{"formula": "RbNaCd₃O₄", "sg": "Cm", "xc": "r2SCAN", "quadrupole coupling size (Na) [MHz]": 4.41, "highest NQR line (Na) [MHz]": 2.27}
{"formula": "KCr₂F₁₂", "sg": "P-1", "xc": "r2SCAN+U+rVV10", "quadrupole coupling size (Cr) [MHz]": 21.9, "highest NQR line (Cr) [MHz]": 11.0}
{"formula": "ScRuPtAl", "sg": "Pmmm", "xc": "r2SCAN", "quadrupole coupling size (Ru) [MHz]": 61.0, "highest NQR line (Ru) [MHz]": 16.5, "field gradient Vzz (Al) [×10²¹ V/m²]": -1.44, "field gradient's asymmetry (Al)": 0.48, "quadrupole coupling size (Al) [MHz]": 5.10, "highest NQR line (Al) [MHz]": 1.47}
{"formula": "Mg₂NiIrGe₂", "sg": "Ibam", "xc": "r2SCAN", "quadrupole coupling size (Ni) [MHz]": 5.49, "highest NQR line (Ni) [MHz]": 3.07, "field gradient Vzz (Ge) [×10²¹ V/m²]": -4.75, "field gradient's asymmetry (Ge)": 0.20, "quadrupole coupling size (Ge) [MHz]": 22.5, "highest NQR line (Ge) [MHz]": 3.74}
{"formula": "Cs₂SrYbSb₂", "sg": "P-4m2", "xc": "r2SCAN+rVV10", "quadrupole coupling size (Sr) [MHz]": 24.3, "highest NQR line (Sr) [MHz]": 4.05, "field gradient Vzz (Sb) [×10²¹ V/m²]": -6.88, "field gradient's asymmetry (Sb)": 0.12, "quadrupole coupling size (Sb) [MHz]": 90.4, "highest NQR line (Sb) [MHz]": 27.0}
{"formula": "K₂NaRuF₆", "sg": "P2₁/c", "xc": "r2SCAN", "quadrupole coupling size (Na) [MHz]": 0.184, "highest NQR line (Na) [MHz]": 0.094, "field gradient Vzz (Ru) [×10²¹ V/m²]": -23.5, "field gradient's asymmetry (Ru)": 0.01, "quadrupole coupling size (Ru) [MHz]": 261, "highest NQR line (Ru) [MHz]": 78.3}
{"formula": "LaScAl2", "sg": "P4/mmm", "xc": "r2SCAN", "quadrupole coupling size (Sc) [MHz]": 7.25, "highest NQR line (Sc) [MHz]": 1.55, "field gradient Vzz (Al) [×10²¹ V/m²]": -0.49, "field gradient's asymmetry (Al)": 0.00, "quadrupole coupling size (Al) [MHz]": 1.74, "highest NQR line (Al) [MHz]": 0.522}
{"formula": "Sr₂Pd₄ZnIn₃", "sg": "P-4m2", "xc": "r2SCAN", "quadrupole coupling size (Zn) [MHz]": 13.0, "highest NQR line (Zn) [MHz]": 3.91}
{"formula": "Sc2Pd9Bi", "sg": "P4/mmm", "xc": "r2SCAN", "quadrupole coupling size (Bi) [MHz]": 98.8, "highest NQR line (Bi) [MHz]": 16.5}
{"formula": "RbMgScO3", "sg": "Cmcm", "xc": "r2SCAN", "quadrupole coupling size (Mg) [MHz]": 1.12, "highest NQR line (Mg) [MHz]": 0.326, "field gradient Vzz (Sc) [×10²¹ V/m²]": 0.39, "field gradient's asymmetry (Sc)": 0.12, "quadrupole coupling size (Sc) [MHz]": 2.08, "highest NQR line (Sc) [MHz]": 0.445}
{"formula": "La₂Ag₆Ga₃", "sg": "P-62m", "xc": "r2SCAN", "quadrupole coupling size (Ga) [MHz]": 7.41, "highest NQR line (Ga) [MHz]": 3.82}
{"formula": "La₂ScZrAs₄", "sg": "P2/m", "xc": "r2SCAN", "quadrupole coupling size (Zr) [MHz]": 5.31, "highest NQR line (Zr) [MHz]": 1.55}
{"formula": "Ca₂Cu₂Al", "sg": "C2/c", "xc": "r2SCAN", "quadrupole coupling size (Cu) [MHz]": 28.3, "highest NQR line (Cu) [MHz]": 14.2, "field gradient Vzz (Al) [×10²¹ V/m²]": -0.71, "field gradient's asymmetry (Al)": 0.91, "quadrupole coupling size (Al) [MHz]": 2.50, "highest NQR line (Al) [MHz]": 0.672}
{"formula": "MnNbPdSe4", "sg": "Cm", "xc": "r2SCAN", "quadrupole coupling size (Nb) [MHz]": 58.2, "highest NQR line (Nb) [MHz]": 9.27}
{"formula": "Ni₂PdGa", "sg": "P4/mmm", "xc": "r2SCAN", "quadrupole coupling size (Pd) [MHz]": 112, "highest NQR line (Pd) [MHz]": 33.6, "field gradient Vzz (Ga) [×10²¹ V/m²]": 0.63, "field gradient's asymmetry (Ga)": 0.00, "quadrupole coupling size (Ga) [MHz]": 2.61, "highest NQR line (Ga) [MHz]": 1.31}
{"formula": "scheelite-type sodium pertechnetate", "xc": "r2SCAN", "quadrupole coupling size (Tc) [MHz]": 9.34, "highest NQR line (Tc) [MHz]": 1.56, "field gradient Vzz (O) [×10²¹ V/m²]": 4.03, "field gradient's asymmetry (O)": 0.26, "quadrupole coupling size (O) [MHz]": 2.49, "highest NQR line (O) [MHz]": 0.738}
{"formula": "ScAsSe", "sg": "Pnma", "xc": "r2SCAN", "quadrupole coupling size (As) [MHz]": 189, "highest NQR line (As) [MHz]": 95.4, "field gradient Vzz (Se) [×10²¹ V/m²]": -3.34, "field gradient's asymmetry (Se)": 0.88}
{"formula": "manganese hydrazinium sulfate", "sg": "P-1", "xc": "r2SCAN+U+rVV10", "quadrupole coupling size (S) [MHz]": 0.882, "highest NQR line (S) [MHz]": 0.478}
{"formula": "NaCdSbS₃", "sg": "C2/c", "xc": "r2SCAN", "quadrupole coupling size (Sb) [MHz]": 329, "highest NQR line (Sb) [MHz]": 96.8}
{"formula": "Ag₂HgSeBr₂", "sg": "Cmc2₁", "xc": "r2SCAN+rVV10", "quadrupole coupling size (Br) [MHz]": 42.2, "highest NQR line (Br) [MHz]": 23.5}
{"formula": "C₁₂H₁₀CoKN₁₀", "sg": "C2/c", "xc": "r2SCAN+rVV10", "quadrupole coupling size (Co) [MHz]": 3.99, "highest NQR line (Co) [MHz]": 0.798}
{"formula": "LiGaSi₂O₆ clinopyroxene", "sg": "C2/c", "xc": "r2SCAN", "quadrupole coupling size (Ga) [MHz]": 6.49, "highest NQR line (Ga) [MHz]": 3.33, "field gradient Vzz (Si) [×10²¹ V/m²]": -2.41, "field gradient's asymmetry (Si)": 0.38}
{"formula": "Ba₂InF₈", "sg": "C2/m", "xc": "r2SCAN", "quadrupole coupling size (In) [MHz]": 460, "highest NQR line (In) [MHz]": 76.3}
{"formula": "K₂NaNpF₆", "sg": "P2₁/c", "xc": "r2SCAN+U", "quadrupole coupling size (Na) [MHz]": 0.396, "highest NQR line (Na) [MHz]": 0.216}